Q: What does r²SCAN+rVV10 with HSE06 band edges give for an interstitial platinum atom in rock-salt lead selenide (remark: a lower state may be missing; this method missed its lab check)?
A: The only thermodynamically stable charge state is 0.00 e.

Task: estimate the r²SCAN+rVV10 on r²SCAN geometries result for interstitial Fe in a-SiCN:H with 39 at.% H (charge state +3, E_F at midgap, averaged over the lowest-energy site of each cell) (remark: not checked against measurements; the glass is a bond-switching model; charge or spin leaves the guest in some cells; an electronic state is unsure; the glass settled further in some cells).
Answer: solution energy with bulk iron as the reference state 7.15 eV and insertion energy relative to an isolated Fe atom 2.26 eV

Q: What does r²SCAN give for an excess boron atom in a-Al60Ti40 (in one cell, at the highest saddle of the easiest endless path, with nearby atoms Al 2.13, Al 2.18, Ti 2.23, Ti 2.46, Ti 2.55, Ti 2.58 Å away, without zero-point energy) (remark: not checked against measurements; a site's energy may be too low, if the glass itself settled; a most stable site has a host atom moved to another place, and a lower one may have been missed; a learned potential made the glass)?
A: The E_a for diffusion is 2.14 eV.

Task: estimate the finite-field PBEsol result for those unreacted O-H bonds that were held in place (3 per cell) around the step O-H* + O-WF5* → (O)2WF4* + HF (earlier: WF6 binds at O-H and loses F as HF) on amorphous InGaZnO4 with 6.9 OH per nm² (1.2 nm² cell) (remark: not checked against measurements; one small patch, and a learned potential made the glass; the product may have lower forms; each bond is taken as a local mode).
Answer: total IR intensity of their stretching modes after the reaction step (electric field normal to the surface) 57 km/mol

Task: estimate the rev-vdW-DF2//r²SCAN+rVV10 result for the reaction SnH4(g) + H* → SnH3* + H2(g) (exchange with a surface group; the molecule's Sn atom gives one of its own H atoms to the leaving group, and takes the surface's) at a surface Si atom at a step's edge on H-covered Si(001)-2×1 with unrebonded SB steps (4.73 nm² simulation cell) (remark: not checked against measurements).
Answer: adsorption energy of the reactant before it reacts (negative values mean binding) -0.22 eV, reaction energy after desorption of the gaseous product, relative to the separated reactants -0.34 eV, reaction energy excluding product desorption (separated reactants to adsorbed products) -0.39 eV and desorption energy E_des (gaseous product) 0.05 eV

Task: estimate the r²SCAN+rVV10//rev-vdW-DF2 result for MoCp(CO)2(NO) adsorbed on Mo(321) precovered with 6.6 CO per nm² (periodic surface cell of 1.67 square nanometres) (remark: the same calculation in rev-vdW-DF2 missed its lab check on clean surfaces; it may split as it lands).
Answer: ΔΔE_ads vs. clean surface (positive = weaker binding) 1.56 eV

Q: What does r²SCAN+rVV10 give for a shorted capacitor of wurtzite Al0.67Sc0.33N (0001) between Mo(110) electrodes (8 cation planes thick, ordered alloy with zigzag chains of the rarer cation, bcc Mo strained to fit the film, abrupt single-domain model, with 1/3 H added for each outermost cation at its top interface, polarized toward the top interface, planes counted from the interface that the polarization points away from) (remark: not checked against measurements)?
A: The average Bader charge of the cations in cation plane 7 is 2.22 e and the average Bader charge of the cations in cation plane 8 is 2.04 e.

Task: estimate the r²SCAN ΔSCF result for a random atom in amorphous indium gallium zinc oxide with an atomic ratio of In:Ga:Zn = 1:1:2 (non-defective) (remark: not checked against measurements; a learned potential made the glass).
Answer: O 1s BE shift vs. the defect-free film's O mean (average of 64 sites) -0.04 eV, O 1s core-level binding energy shift relative to the O average in the defect-free film (minimum over 64 sites) -1.00 eV, highest O 1s core-level shift among 64 sites, relative to the mean O 1s binding energy of the defect-free film 1.47 eV, 1σ scatter in ΔE_B(O 1s) over 64 sites 0.43 eV and site-averaged oxygen 1s core-electron binding energy shift (ΔCEBE) for the 5 sites bonded to 2 gallium and 1 zinc atoms, relative to the oxygen mean in the defect-free film 0.34 eV

Q: What does r²SCAN give for Mo on In's site next to N on O's site in bixbyite In2O3 (Ia-3) (charge +2, C1 symmetry, atom: the defect's N, with 1 Mo, 3 In and 5 O as neighbours)?
A: The Einstein wavenumber ν̃_E in the stiffest direction with the remaining atoms held fixed is 853 cm-1, the Einstein wavenumber along the intermediate principal axis (all other atoms fixed) is 387 cm-1 and the lowest principal Einstein frequency of the atom with the rest of the lattice held fixed is 336 cm-1.

Task: estimate the DD-r²SCAN result for Cd on Ga's site next to a vacancy of Ga in wurtzite GaN (P63mc) (net spin 2 μB at charge 0 and 3 μB at charge -1, in a metastable form at charge 0) (remark: the same atoms are lower as another defect; may be a broken-symmetry spin state; the spin is unsure; the carrier's state changes on the way, so the curve is extrapolated; the carrier changes its orbital on the way; such barriers missed their lab check, and real ones can be far lower).
Answer: Marcus electron-capture barrier, q = 0 1.52 eV

Q: What does LC-ωPBE-D3(BJ)/SMD//B3LYP-D4 give for Si–O bond hydrolysis of SiH3-OH in water (3 additional explicit water molecules, pure water, associative mechanism) (remark: this method missed its lab check; in ωB97M-V/SMD it lies below a neighboring minimum, so is no barrier from that side)?
A: The Gibbs activation energy ΔG‡ of TS1 measured from the separate reactants (2 H transfers with formation of the Si-O bond, 25 °C) is 88.8 kJ/mol and the free energy of the second transition state (Si–O bond breaking and 2 hydrogen transfers) with respect to the isolated reactants at 25 °C is 88.2 kJ/mol.

Q: What does r²SCAN+rVV10 give for the band of the O-H stretch of weakly hydrogen-bonded OH bonded to Ru and Si (one mode per cell) at the reacting site after the step O-H* + Ru(EtCp)(dmpd) → O-Ru(dmpd)* + EtCpH (dmpd = 2,4-dimethylpentadienyl) on Q³ α-cristobalite SiO2(101) surface (4.9 SiOH nm⁻²) (slab model with a cell area of 1.6 nm²) (remark: such values missed their lab check in r2SCAN+rVV10; the product may have lower forms)?
A: The harmonic vibrational wavenumber ν̃ is 3630 cm-1 and the harmonic freq. (deuterated, H → D) is 2645 cm-1.

Task: estimate the PBEsol on HSE06 geometries result for a hafnium–hydrogen defect pair (Hf_La–H_i) in A-type lanthana (charge -1, spin 1/2, about Cs symmetry, nucleus: O with 4 La at 2.32 to 2.41 Å, 2.41 Å from the atom with the most spin, mean of 2 alike) (remark: a lower, rearranged state exists; the cell is far too small for this state).
Answer: a_iso(¹⁷O) -0.31 MHz, anisotropic part b of the ¹⁷O hyperfine interaction (A∥ = a_iso + 2b) -3.31 MHz, ¹⁷O NQCC 0.84 MHz and spin-up minus spin-down electron count in the atom's Voronoi cell 0.068 electrons

Task: estimate the HISS result for near-interface V_Ge in a SiO2/Si0.5Ge0.5(001) stack (Si0.5Ge0.5 strained to the Si lattice) (at a depth of 3.3 Å in the Si0.5Ge0.5 from interface 2, with 2 Ge + 2 Si as nearest neighbors) (remark: one site in one model; a nearby site is lower; a lower state of another sort isn't counted; includes a wider rearrangement of the stack; its rebonding leaves an atom further out short of a bond; not converged with the cell's size; the same calculation in HSE06 missed its lab check).
Answer: disproportionation energy U_eff for 2 D^q → D^(q+1) + D^(q−1), q = -1 1.34 eV

Task: estimate the HSE06 result for a near-interface Ge vacancy in GeO2/Ge(001) (2.1 Å from interface 1 into the Ge, bonded to 4 Ge atoms) (remark: one site in one model; one charge is only metastable; the defect moves or rebonds away from this site; includes a wider rearrangement of the stack; its rebonding leaves an atom further out short of a bond; not converged with the cell's size; this method missed its lab check; includes rebonding).
Answer: ΔQ = (Σ m_i ΔR_i²)^½ between charge states -2 and -4 38.4 amu^½ Å

Q: What does RPBE//rev-vdW-DF2 give for NH2 on Ru(10-15) precovered with 1.8 ethylbenzene molecules per nm² (1.69 nm² cell, PhEt: ethylbenzene) (remark: the same calculation in rev-vdW-DF2 missed its lab check on clean surfaces)?
A: The formation energy referenced to gas-phase NH3 and H2 is -0.59 eV.